Simulation summary

DFT-PBEsol run on (100) Nb2WTiO8 surface [Cmmm], 10.2 Å film finished: workfunction = 4.05 eV
DFT-r2SCAN run on (0001) La2Pt6Zn surface [P-3m1], 18.2 Å film (remark: doubtful) finished: workfunction = 4.80 eV